Computed values

Calculations on V2MoIr (Fm-3m) with r2SCAN yield a crystallographic density D_x of 11.66 g/cm3, an average nearest-neighbor distance ⟨d_NN⟩ of 2.623 Å, a cell parameter a of 6.057 Å and an average of the 8 shortest interatomic distances from the Ir site of 2.623 Å.